Simulation summary

Within r2SCAN+rVV10, Sc<sub>4</sub>RhCo<sub>2</sub>Cd [R-3m, #166] is found to have a mean density of states in a window of roughly ±0.2 eV centred on E<sub>F</sub> of 0.662 states/eV per atom, a spin polarization near the Fermi level of -7.31 % and a highest spin magnetic moment among all atomic sites of 1.530 μB.
Within MGGAC, Pd<sub>4</sub>PtSe [C2/m, #12] (constrained to the Pd<sub>4</sub>PtTe lattice) is found to have a mean density of states in a window of roughly ±0.2 eV centred on E<sub>F</sub> of 1.132 states/eV per atom.
Nb<sub>6</sub>NiPt [Pm-3, #200] was studied in HISS+SOC, where its mean density of states in a window of roughly ±0.2 eV centred on E<sub>F</sub> equals 0.692 states/eV per atom.
CaMg<sub>3</sub>La<sub>2</sub>Ni<sub>4</sub> [C222, #21] (constrained to the CaMg<sub>3</sub>La<sub>2</sub>Pt<sub>4</sub> lattice) was studied in GGA-PBEsol, where its mean density of states in a window of roughly ±0.2 eV centred on E<sub>F</sub> equals 0.670 states/eV per atom.
Ta<sub>2</sub>Te<sub>3</sub> [C2/m, #12] ((001) plane strained biaxially by -1%) was studied in rev-vdW-DF2, where its mean density of states in a window of roughly ±0.2 eV centred on E<sub>F</sub> equals 0.482 states/eV per atom, its total energy per atom referenced to zero strain equals 1.626 meV atom⁻¹ and its half-trace of the in-plane stress tensor (compression negative) equals -0.975 GPa.
Y2AsSb [R-3m] was studied in LDA, where its mean density of states in a window of roughly ±0.2 eV centred on E<sub>F</sub> equals 0.150 states/eV per atom.
Within WC, Cr<sub>8</sub>Al [I4/mmm, #139] is found to have a mean density of states in a window of roughly ±0.2 eV centred on E<sub>F</sub> of 0.715 states/eV per atom.
Within SCAN+rVV10, NbSi<sub>2</sub>O<sub>6</sub> [P-31m, #162] (-0.75% uniaxial strain parallel to [0001]) is found to have a mean density of states in a window of roughly ±0.2 eV centred on E<sub>F</sub> of 0.605 states/eV per atom, a total energy per atom referenced to zero strain of 0.249 meV atom⁻¹ and a uniaxial stress σ (positive in tension) of -2.553 GPa.
LaRuAuGa<sub>2</sub> [P4/nmm, #129] was studied in HSEsol, where its mean density of states in a window of roughly ±0.2 eV centred on E<sub>F</sub> equals 0.559 states/eV per atom.
Within HSE03, CoPd<sub>2</sub> [Cmcm, #63] is found to have a mean density of states in a window of roughly ±0.2 eV centred on E<sub>F</sub> of 0.301 states/eV per atom, a spin polarization near the Fermi level of -42.33 % and a highest spin magnetic moment among all atomic sites of 2.560 μB.
Ga<sub>2</sub>Al<sub>3</sub>N<sub>3</sub>P<sub>2</sub> [R3m, #160] was studied in r²SCAN, where its mean density of states in a window of roughly ±0.2 eV centred on E<sub>F</sub> equals 0.050 states/eV per atom.
Ca<sub>2</sub>Cu<sub>3</sub>PdGe<sub>2</sub>P<sub>2</sub> [C2, #5] ((001) plane strained biaxially by +0.8%) was studied in GGA-PBEsol, where its mean density of states in a window of roughly ±0.2 eV centred on E<sub>F</sub> equals 0.265 states/eV per atom, its total energy per atom referenced to zero strain equals 0.958 meV atom⁻¹ and its half-trace of the in-plane stress tensor (compression negative) equals 1.264 GPa.
K<sub>2</sub>NbCl<sub>2</sub>Br<sub>4</sub> [C2/m, #12] was studied in LDA, where its mean density of states in a window of roughly ±0.2 eV centred on E<sub>F</sub> equals 1.052 states/eV per atom.
Within GGA-PBEsol, TiSi [Cmmm] is found to have a mean density of states in a window of roughly ±0.2 eV centred on E<sub>F</sub> of 0.538 states/eV per atom and a Fermi velocity averaged over the Fermi surface of 4.350 10⁵ m/s.
Ta4RuAu [P4/mmm] was studied in SCAN, where its mean density of states in a window of roughly ±0.2 eV centred on E<sub>F</sub> equals 0.972 states/eV per atom.
Within r²SCAN, SnBiS [C2/m, #12] is found to have a mean density of states in a window of roughly ±0.2 eV centred on E<sub>F</sub> of 0.215 states/eV per atom.
Within LDA, V<sub>2</sub>NbB<sub>4</sub> [Immm, #71] (constrained to the Zr<sub>2</sub>NbB<sub>4</sub> lattice) is found to have a mean density of states in a window of roughly ±0.2 eV centred on E<sub>F</sub> of 0.541 states/eV per atom.
Rh<sub>3</sub>Ir<sub>5</sub> [I-4m2, #119] was studied in GGA-PBEsol, where its mean density of states in a window of roughly ±0.2 eV centred on E<sub>F</sub> equals 1.034 states/eV per atom.
Within HSE, FeSn<sub>4</sub> [P4/mcc, #124] (remark: doubtful) is found to have a mean density of states in a window of roughly ±0.2 eV centred on E<sub>F</sub> of 0.136 states/eV per atom.
Within BEEF-vdW, TaRh<sub>2</sub> [Cmmm, #65] is found to have a mean density of states in a window of roughly ±0.2 eV centred on E<sub>F</sub> of 0.509 states/eV per atom.
Within r²SCAN, ZrSc<sub>2</sub>Ti<sub>3</sub>Sn<sub>3</sub> [Amm2, #38] is found to have a mean density of states in a window of roughly ±0.2 eV centred on E<sub>F</sub> of 1.087 states/eV per atom, a polycrystalline shear modulus in the Voigt-Reuss-Hill approximation of 44.69 GPa, a Hill-averaged Young's modulus of 116.3 GPa, a Hill-averaged Poisson ratio of 0.301, a polycrystalline P-wave velocity of 5.147 km s⁻¹ and a transverse elastic wave velocity in the polycrystal of 2.744 km s⁻¹.
Within rSCAN, A15 Mo3Si [Pm-3n] (-4.5% uniaxial strain along [001]) (remark: doubtful) is found to have a mean density of states in a window of roughly ±0.2 eV centred on E<sub>F</sub> of 0.473 states/eV per atom.
Within BEEF-vdW, Hf<sub>2</sub>PdNi<sub>3</sub>Al<sub>2</sub> [P3m1, #156] is found to have a mean density of states in a window of roughly ±0.2 eV centred on E<sub>F</sub> of 0.606 states/eV per atom.
ZrTi<sub>2</sub>MoN<sub>4</sub> [R3m, #160] was studied in GGA-PBEsol (remark: doubtful: the average over energy may be far from the value at the Fermi level itself, and can even change the other way), where its mean density of states in a window of roughly ±0.2 eV centred on E<sub>F</sub> equals 0.442 states/eV per atom.